Computed values

CoCu2In2 [#156], P = 8 GPa / DFT (r2SCAN) (remark: doubtful) / magnetic moment per atom: 0.3 μB per atom